[r2SCAN] W at the Σ17 (530)[001] symmetric tilt boundary in bcc Mo, Mo-site substitution, d = 3.0 Å from the GB plane, GB area per solute 0.87 nm² (remark: this method missed its lab check): E_seg relative to a substitutional site in bulk Mo (negative if bound) = 0.03 eV